compound & symmetry & case & functional & remark & [E(slab + n O) − E(slab) − (n/2) E(O$_2$)]/n without ZPE [eV] \\
\hline
Co & P6$_3$/mmc & suspended (0001)-oriented film, 0.79 nm in thickness,, 4 atomic layers thick, top surface covered by an ordered oxygen overlayer at 9.6 atoms nm⁻² & r²SCAN on rescaled PBEsol geometries & not checked against measurements & -2.35 \\
MoP & P$\bar{6}$m2 & suspended (11$\bar{2}$0)-oriented film, 1.13 nm in thickness,, 7 atomic layers thick, top surface covered by an ordered oxygen overlayer at 5.6 atoms nm⁻² & PBEsol on rescaled r²SCAN geometries & not checked against measurements & -3.39 \\